Q: What does HSE06 ΔSCF on r²SCAN+rVV10 geometries give for a surface O atom (bonded to H and 2 Al; donating an H bond to O; 2.5 Å below the adsorbate-free surface's top heavy atom) beside intact adsorbed BCl3 on amorphous Al2O3 with 7.2 OH groups/nm² (coverage 0.90 per nm²) (remark: its lab check passed, but had no case like this; one small patch, and a learned potential made the glass; the surface is metastable, as it has a lower form; a bond of the surface opens)?
A: The O 1s BE (vs. E_vac of the adsorbate-free surface, one-point calibration to experiment) is 538.09 eV and the ΔEB(O 1s) relative to the substrate line is 2.10 eV.

Q: What does r²SCAN give for a monolayer of GeSe isostructural with SnS (at +4% biaxial strain, relaxed from a polar start) (remark: not checked against measurements)?
A: The σ_armchair (2D, tension positive) is 0.95 N/m and the σ_zigzag (2D, tension positive) is 1.98 N/m.

Task: estimate the scalar-relativistic Hartree-Fock result for the isolated neutral Be–Tl diatomic system (lowest electronic state found, head-on collision, by centre-of-mass energy) (remark: not checked against measurements).
Answer: apsis of the collision at 1000 eV 0.4037 Å and apsis of the collision at 3000 eV 0.2579 Å

Task: estimate the DFT-LDA result for polar o-Hf0.5Zr0.5O2 with 6.25% of the cations replaced by Sn ((001) film at -2% biaxial strain, one quasi-random Hf15Zr15Sn2O64 cell, single domain, axis 1 the long one and 3 along the polarization as counted from fluorite) (remark: not checked against measurements).
Answer: second-order elastic constant C11 467 GPa, second-order elastic constant C22 409 GPa, second-order elastic constant C33 420 GPa, second-order elastic constant C23 156 GPa, second-order elastic constant C13 151 GPa and second-order elastic constant C12 212 GPa

Q: What does HSE06+D3(BJ)//r²SCAN+rVV10 give for a 2-atom Rh cluster on bare Si0.5Ge0.5(100), with buckled dimers (p(2×2)) (lowest form found, including any reaction with the surface) (remark: the same calculation in r2SCAN+rVV10 missed its lab check; an atom lies within the surface; includes the cost of raising sunken adatoms to the surface; it reacts with the surface, and a lower structure may well be missing; the program warned about an electronic state)?
A: The cluster binding energy per atom vs. separated adatoms on the surface (positive = bound) is 0.03 eV.

Q: What does harmonic transition-state theory on rev-vdW-DF2 give for the reaction SiCl2OC(CH3)(CHC(CH3)(O))* → SiClOC(CH3)(CHC(CH3)(O))* + Cl* on Ni/Si-terminated NiSi(010) (axes b < a < c) (remark: this method missed its lab check on barriers)?
A: The 200 °C forward rate constant, log10(k/s⁻¹) is 12.9, the 300 °C forward rate constant, log10(k/s⁻¹) is 12.8, the 400 °C forward rate constant, log10(k/s⁻¹) is 12.7 and the log10 of the reverse rate constant in s⁻¹ at 300 °C, per site at unit coverages is 6.1.

Task: estimate the TASK result for a C DB with three Si nearest neighbours near the interface of SiO2/4H-SiC, polar faces (0.9 Å into the 4H-SiC from interface 2, the C face, (000-1), of 4H-SiC against SiO2) (remark: one site in one model; one charge is only metastable; the same calculation in HSE06 failed its lab check).
Answer: E(+1/0) − EV in terms of the 4H-SiC valence band edge -0.33 eV

Q: What does rev-vdW-DF2//r²SCAN+rVV10 give for the etch step (*Si)2(*SiBr)SiBr + Br2(g) → (*Si)(*SiBr)SiBr2 + *SiBr (Br2 breaking the Si-Si back bond) on Si(100)-(2×1), with one Br on each dimer atom (1.18 nm² cell) (remark: r2SCAN+rVV10 missed its lab check on barriers; a lower path may exist)?
A: The intrinsic activation energy (relative to the adsorbed reactant) is 1.83 eV, the energy of the transition state relative to the isolated reactants is 1.63 eV, the reverse barrier is 1.61 eV and the highest overall barrier between any state and a later state on the energy profile is 1.83 eV.

Q: What does GGA-PBEsol give for gadolinium-doped wurtzite Ga0.75Sc0.25N (2.08% of cation sites) (stress-free, one quasi-random Ga35Sc12GdN48 cell, uniform polarization reversal through the layered hexagonal structure)?
A: The Psp (half the switching charge along c) is 120.0 μC/cm².

Q: What does r²SCAN+rVV10//rev-vdW-DF2 give for AlBr adsorbed on the W(110) surface (remark: the same calculation in rev-vdW-DF2 missed its lab check on binding energies)?
A: The harmonic Gibbs free energy of adsorption at 10 Pa and 200 °C is -2.21 eV, the harmonic Gibbs free energy of adsorption at 10 Pa and 300 °C is -1.97 eV and the harmonic Gibbs free energy of adsorption at 10 Pa and 400 °C is -1.73 eV.

Q: What does ωB97M-V//ωB97X-D3(BJ) give for the dissociation of GeCl2(PH3) into GeCl(PH3) and Cl in the gas phase (remark: not checked against measurements)?
A: The 0 K bond dissociation energy is 3.94 eV.

Q: What does PBE0-D3(BJ)//ωB97X-D3(BJ) give for the electron-induced ion-pair dissociation of gaseous NbF5(CO) into CO⁺ and NbF5⁻ (remark: not checked against measurements)?
A: The thermochemical reaction threshold ΔE(0 K) is 12.49 eV.

Task: estimate the PBEsol on HSE06 geometries result for the Cl-vacancy pair (Cl_C–V_Si) in 4H-SiC (4H polytype, charge +2, spin 3/2, on the hexagonal site of Si and the quasi-cubic site of C, about Cs symmetry) (remark: such values missed their lab check; a state with opposed spins is lower; the ground state is unsure; not corrected for spin contamination; values under 150 MHz may be the supercell's).
Answer: DSS 1090 MHz and magnitude of the spin-spin contribution to the fine-structure parameter E 3 MHz

Q: What does r²SCAN give for an O atom (bonded to 4 In at 2.13 to 2.24 Å) in amorphous In-Zn-O with In:Zn = 2:1 (defect-free, quenched sample 2) (remark: such values missed their lab check; a learned potential made the glass)?
A: The C_Q(¹⁷O) is 2.14 MHz and the asymmetry parameter η of the electric field gradient tensor is 0.69.

Q: What does r²SCAN-D4//ωB97X-D3(BJ) give for the gas-phase dissociative electron attachment e⁻ + Nb(NtBu)(NEt2)3 → Nb(NEt2)3 + NtBu⁻ (remark: not checked against measurements)?
A: The thermochemical reaction threshold ΔE(0 K) is 5.23 eV.

Task: estimate the DD-PBE0 on HSE06 geometries result for the vacancy-vacancy pair (V_Ga–V_O) in monoclinic Ga2O3 (charge 0, spin 1/2, on the Ga site with 4 O at a mean 1.84 Å and the O site with 3 Ga at a mean 1.91 Å, about Cs symmetry, nucleus: Ga with 4 O at 1.81 to 1.89 Å, 3.29 Å from the atom with the most spin, mean of 2 alike).
Answer: e²qQ/h for ⁶⁹Ga 18.1 MHz and spin-up minus spin-down electron count in the atom's Voronoi cell -0.001 electrons

Task: estimate the optB88-vdW//r²SCAN+rVV10 result for the reaction O-H* + MoOCl4 → O-MoOCl3* + HCl at a full inhibitor layer of acetic acid (bound by AcOH + OH* → C2H3O2* + H2O; 3.4 per nm²) on amorphous SiO2 with 4.1 OH/nm² (1.45 nm² cell) (remark: not checked against measurements; an unconfirmed saddle; one patch of a glass that a learned potential made; the slab has a lower form).
Answer: apparent barrier (transition state vs. separated reactants) 1.35 eV, Ea from the adsorbed state 2.46 eV and shift of the transition-state energy by the inhibitor, inhibited less uninhibited surface, each at its best site 1.77 eV

Q: What does DFT-LDA give for polar o-Hf0.5Zr0.5O2 with 12.5% of the cations replaced by Sn (stress-free, one quasi-random Hf14Zr14Sn4O64 cell) (remark: not checked against measurements)?
A: The a is 5.206 Å, the b lattice parameter is 4.994 Å and the c-axis lattice parameter is 5.020 Å.

Q: What does LAK + Landauer transport give for interstitial H at the Σ3 (112)[1-10] symmetric tilt grain boundary in fluorite CoSi2 (2.89 solute atoms per nm²) (remark: the same calculation in r2SCAN missed its lab check on pure metals' clean boundaries; the solute changed the boundary's structure; may not be converged)?
A: The solute-induced increase in specific grain boundary resistance is -0.68 fΩ m², the specific resistance is 1.12 fΩ m², the mean electron reflectivity is 47.5 % and the Landauer G/A is 0.4234 ×10¹⁵ S/m².

Q: What does rev-vdW-DF2//r²SCAN+rVV10 give for the reaction Hf* + 4 Cl* + HNMe2(g) → Hf vacancy + HfCl3(NMe2)(g) + HCl(g) at a top Hf atom (originally bonded to 4 O and 3 Cl) on chlorinated monoclinic HfO2(-111), with 9.2 Cl per nm² (1.31 nm² cell) (remark: r2SCAN+rVV10 missed its lab check on which materials etch; includes the strain of a crowded layer; may include a rearrangement of the surface)?
A: The overall reaction energy, normalised to the number of atoms removed is 1.49 eV.

Task: estimate the a collision-limit estimate on PBE0-D3(BJ) result for the gas-phase reaction Cr(CO)5(PMe3) → Cr(CO)4(PMe3) + CO (remark: not checked against measurements).
Answer: upper bound on log10(k∞/s⁻¹) at 200 °C -3.2, upper bound on log10(k∞/s⁻¹) at 300 °C 0.5 and upper bound on log10(k∞/s⁻¹) at 400 °C 3.1

Q: What does transition-state theory on RPBE//r²SCAN+rVV10 give for the etch step (*N)2(*NH)SiF + H2O(g) → (*N)2SiF(OH)···*NH2 (H2O adding across the Si-N back bond (to *NH); biaxially strained by -4%) on (0001) face of beta-Si3N4 carrying 6.0 NH2 and 6.0 NH groups per square nanometer (1.38 nm² cell) (remark: r2SCAN+rVV10 missed its lab check on barriers)?
A: The log10 of the reaction rate per free site in s⁻¹ from the gas phase at 1 Torr and 25 °C is -35.5, the log10 of the reaction rate per free site in s⁻¹ from the gas phase at 1 Torr and 250 °C is -19.6 and the log10 of the reaction rate per free site in s⁻¹ from the gas phase at 1 Torr and 600 °C is -11.1.

Q: What does RPBE//rev-vdW-DF2 give for breakdown of CH2CH already adsorbed on rhodium (211) into CH2* and CH* (remark: not checked against measurements)?
A: The reaction energy with each species adsorbed separately is -0.05 eV.

Task: estimate the PBEsol on r²SCAN+rVV10 geometries result for Al-doped, O-deficient anatase TiO2 (2 Al_Ti + 1 V_O in 8 f.u.) (lowest arrangement found, (101) film at 0% biaxial strain, space group P-1, the ideal anatase cell's axes) (remark: not checked against measurements; the anatase cell is partly reconstructed; for one orientation of the dopants).
Answer: average BEC of Al along a 3.39 e, average Born effective charge of Al along the b axis 2.79 e, avg. Al Born effective charge (BEC, cc component) 3.63 e, average BEC of Ti along a 5.12 e, average Born effective charge of Ti along the b axis 5.16 e and avg. Ti Born effective charge (BEC, cc component) 4.95 e